{"formula": "ordered Ge0.25Si0.75", "sg": "P-4m2", "case": "Au dopant on a Si site, chemically ordered alloy, 2g lattice site, coordination shell of 2 Si and 2 Ge with mean radius 2.38 Å, atoms exchanged with the pure elemental phases", "xc": "r2SCAN with HSE06 band edges", "remark": "not checked against measurements", "defect formation energy E^f for a mid-gap Fermi level [eV]": 1.73, "q minimizing the formation energy E_f(q) at EF = Eg/2 above the VBM [e]": 0.00}
{"formula": "InAl7N8", "sg": "Cm", "case": "Zn on Al's site, an ordered alloy, on the 4b site with 4 N neighbours at a mean 1.90 Å, with the pure elements as reservoirs", "xc": "r2SCAN with HSE06 band edges", "remark": "not checked against measurements", "defect formation energy E^f for a mid-gap Fermi level [eV]": 3.50, "q minimizing the formation energy E_f(q) at EF = Eg/2 above the VBM [e]": -1}
{"formula": "aluminium antimonide", "case": "Mg interstitial defect, μi = μi(pure element) for every species", "xc": "rev-vdW-DF2 with HSE06 band edges", "remark": "a lower state may be missing; the guest may have taken a host atom's site; not checked against measurements", "defect formation energy E^f for a mid-gap Fermi level [eV]": 1.36, "q minimizing the formation energy E_f(q) at EF = Eg/2 above the VBM [e]": 0.00}
{"formula": "rutile TiO2", "sg": "P42/mnm", "case": "P on Ti's site, with the pure elements as reservoirs", "xc": "rev-vdW-DF2 with HSE06 band edges", "remark": "not checked against measurements", "defect formation energy E^f for a mid-gap Fermi level [eV]": 3.69, "q minimizing the formation energy E_f(q) at EF = Eg/2 above the VBM [e]": 1}
{"formula": "ordered Hf0.5Zr0.5O2", "sg": "Cmmm", "case": "Bi dopant on a Zr site, μi = μi(pure element) for every species", "xc": "HSE06 hybrid DFT", "remark": "a hybrid suits this metal reservoir poorly; not checked against measurements", "defect formation energy E^f for a mid-gap Fermi level [eV]": 8.06, "q minimizing the formation energy E_f(q) at EF = Eg/2 above the VBM [e]": -1, "formation energy (charge +1, Fermi level at VBM) [eV]": 6.55, "formation energy (charge -1, Fermi level at VBM) [eV]": 10.72}
{"formula": "h-boron nitride", "sg": "P63/mmc", "case": "Sc dopant on a B site, μi = μi(pure element) for every species", "xc": "rev-vdW-DF2 with HSE06 band edges", "remark": "not converged with the cell's size; not checked against measurements", "defect formation energy E^f for a mid-gap Fermi level [eV]": 2.50, "q minimizing the formation energy E_f(q) at EF = Eg/2 above the VBM [e]": 0.00}
{"formula": "indium monophosphide", "case": "Cl dopant on a P site, μi = μi(pure element) for every species", "xc": "HSE06 hybrid DFT", "remark": "not checked against measurements", "defect formation energy E^f for a mid-gap Fermi level [eV]": -0.15, "q minimizing the formation energy E_f(q) at EF = Eg/2 above the VBM [e]": 2, "formation energy (charge +2, Fermi level at VBM) [eV]": -1.56, "formation energy (charge 0, Fermi level at VBM) [eV]": 1.11}
{"formula": "zinc telluride", "case": "As dopant on a Zn site, μi = μi(pure element) for every species", "xc": "HSE06 hybrid DFT", "remark": "not checked against measurements", "defect formation energy E^f for a mid-gap Fermi level [eV]": 3.04, "q minimizing the formation energy E_f(q) at EF = Eg/2 above the VBM [e]": 1, "formation energy (charge +1, Fermi level at VBM) [eV]": 1.88, "formation energy (charge 0, Fermi level at VBM) [eV]": 3.14, "formation energy (charge -1, Fermi level at VBM) [eV]": 4.62, "formation energy (charge -3, Fermi level at VBM) [eV]": 9.00}
{"formula": "tetragonal BaTiO3", "sg": "P4mm", "case": "Rh on Ti's site, with the pure elements as reservoirs", "xc": "rev-vdW-DF2 with HSE06 band edges", "remark": "the perfect host is probably unstable at 0 K; not checked against measurements", "defect formation energy E^f for a mid-gap Fermi level [eV]": 7.46, "q minimizing the formation energy E_f(q) at EF = Eg/2 above the VBM [e]": -1}
{"formula": "ordered PbZr0.5Ti0.5O3", "sg": "R3m", "case": "N dopant on an O site, site 9b, coordination Zr ×1, Ti ×1, Pb ×1, d_avg = 2.19 Å, μi = μi(pure element)", "xc": "r2SCAN with HSE06 band edges", "remark": "not checked against measurements", "defect formation energy E^f for a mid-gap Fermi level [eV]": 4.25, "q minimizing the formation energy E_f(q) at EF = Eg/2 above the VBM [e]": -1}
{"formula": "monoclinic arsenic(III) selenide", "sg": "P21/c", "case": "Ga dopant on an As site, Wyckoff 4e, CN = 3 (Se), ⟨d⟩ = 2.42 Å, μ = μ(pure element) for each species", "xc": "r2SCAN+rVV10 with HSE06 band edges", "remark": "not checked against measurements", "defect formation energy E^f for a mid-gap Fermi level [eV]": -0.67, "q minimizing the formation energy E_f(q) at EF = Eg/2 above the VBM [e]": 0.00}
{"formula": "zinc monoxide", "case": "Cu interstitial defect, μi = μi(pure element) for every species", "xc": "rev-vdW-DF2 with HSE06 band edges", "remark": "a lower state may be missing; not checked against measurements", "defect formation energy E^f for a mid-gap Fermi level [eV]": 1.94, "q minimizing the formation energy E_f(q) at EF = Eg/2 above the VBM [e]": 1}
{"formula": "4H-carborundum", "case": "Sc dopant on a Si site, Wyckoff 2a site with 4 C neighbours, mean distance 1.88 Å, chemical potentials set to the elemental phases", "xc": "rev-vdW-DF2 with HSE06 band edges", "remark": "not checked against measurements", "defect formation energy E^f for a mid-gap Fermi level [eV]": 1.91, "q minimizing the formation energy E_f(q) at EF = Eg/2 above the VBM [e]": -1}
{"formula": "cubic boron monoarsenide", "case": "P dopant on a B site, μi = μi(pure element) for every species", "xc": "r2SCAN with HSE06 band edges", "remark": "not checked against measurements", "defect formation energy E^f for a mid-gap Fermi level [eV]": 3.37, "q minimizing the formation energy E_f(q) at EF = Eg/2 above the VBM [e]": 1}
{"formula": "monoclinic hafnium dioxide", "case": "vanadium dopant on a Hf site, μi = μi(pure element) for every species", "xc": "HSE06 hybrid DFT", "remark": "a hybrid suits this metal reservoir poorly; not checked against measurements", "defect formation energy E^f for a mid-gap Fermi level [eV]": 3.57, "q minimizing the formation energy E_f(q) at EF = Eg/2 above the VBM [e]": -1, "formation energy (charge +1, Fermi level at VBM) [eV]": 2.37, "formation energy (charge 0, Fermi level at VBM) [eV]": 3.97, "formation energy (charge -1, Fermi level at VBM) [eV]": 6.41, "formation energy (charge -2, Fermi level at VBM) [eV]": 11.07}
{"formula": "aluminium arsenide", "case": "Pd interstitial defect, μi = μi(pure element) for every species", "xc": "HSE06 hybrid DFT", "remark": "a lower state may be missing; a hybrid suits this metal reservoir poorly; not checked against measurements", "defect formation energy E^f for a mid-gap Fermi level [eV]": 0.46, "q minimizing the formation energy E_f(q) at EF = Eg/2 above the VBM [e]": 0.00, "formation energy (charge +1, Fermi level at VBM) [eV]": 0.22, "formation energy (charge 0, Fermi level at VBM) [eV]": 0.46}
{"formula": "beta-trisilicon tetranitride", "case": "Ag dopant on a Si site, μi = μi(pure element) for every species", "xc": "rev-vdW-DF2 with HSE06 band edges", "remark": "not converged with the cell's size; not checked against measurements", "defect formation energy E^f for a mid-gap Fermi level [eV]": 7.97, "q minimizing the formation energy E_f(q) at EF = Eg/2 above the VBM [e]": -2}
{"formula": "hexagonal lanthanum(III) oxide", "case": "Ag dopant on a La site, μi = μi(pure element) for every species", "xc": "HSE06 hybrid DFT", "remark": "a hybrid suits this metal reservoir poorly; not checked against measurements", "defect formation energy E^f for a mid-gap Fermi level [eV]": 7.84, "q minimizing the formation energy E_f(q) at EF = Eg/2 above the VBM [e]": -2, "formation energy (charge +2, Fermi level at VBM) [eV]": 7.31, "formation energy (charge 0, Fermi level at VBM) [eV]": 9.91, "formation energy (charge -2, Fermi level at VBM) [eV]": 13.12, "formation energy (charge -4, Fermi level at VBM) [eV]": 23.03}
{"formula": "B4C", "sg": "Cm", "case": "interstitial Zn, with the pure elements as reservoirs", "xc": "rev-vdW-DF2 with HSE06 band edges", "remark": "a lower state may be missing; not checked against measurements", "defect formation energy E^f for a mid-gap Fermi level [eV]": 5.62, "q minimizing the formation energy E_f(q) at EF = Eg/2 above the VBM [e]": 2}
{"formula": "sinoite (disilicon dinitride oxide)", "case": "Bi dopant on a Si site, μi = μi(pure element) for every species", "xc": "r2SCAN with HSE06 band edges", "remark": "not converged with the cell's size; not checked against measurements", "defect formation energy E^f for a mid-gap Fermi level [eV]": 7.44, "q minimizing the formation energy E_f(q) at EF = Eg/2 above the VBM [e]": -1}
{"formula": "zinc-blende cadmium(II) sulfide", "case": "Ti dopant on a Cd site, μi = μi(pure element) for every species", "xc": "r2SCAN with HSE06 band edges", "remark": "not checked against measurements", "defect formation energy E^f for a mid-gap Fermi level [eV]": -1.56, "q minimizing the formation energy E_f(q) at EF = Eg/2 above the VBM [e]": 2}
{"formula": "cuprite dicopper oxide", "case": "Hf dopant on a Cu site, μi = μi(pure element) for every species", "xc": "rev-vdW-DF2 with HSE06 band edges", "remark": "not checked against measurements", "defect formation energy E^f for a mid-gap Fermi level [eV]": -2.01, "q minimizing the formation energy E_f(q) at EF = Eg/2 above the VBM [e]": 1}
{"formula": "YAl3N4", "sg": "Cm", "case": "H dopant on a N site, chemically ordered alloy, host site 2a with 2 Al/2 Y coordination, d_avg = 1.99 Å, Δμ = 0 relative to the pure elements", "xc": "HSE06 hybrid DFT", "remark": "not checked against measurements", "defect formation energy E^f for a mid-gap Fermi level [eV]": 1.87, "q minimizing the formation energy E_f(q) at EF = Eg/2 above the VBM [e]": 2, "formation energy (charge +2, Fermi level at VBM) [eV]": -1.87, "formation energy (charge +1, Fermi level at VBM) [eV]": 0.12, "formation energy (charge 0, Fermi level at VBM) [eV]": 2.54}
{"formula": "trigonal lithium metaniobate", "case": "B dopant on an O site, μi = μi(pure element) for every species", "xc": "HSE06 hybrid DFT", "remark": "an unsure finite-size correction; not checked against measurements", "defect formation energy E^f for a mid-gap Fermi level [eV]": -0.93, "q minimizing the formation energy E_f(q) at EF = Eg/2 above the VBM [e]": 5, "formation energy (charge +5, Fermi level at VBM) [eV]": -14.00}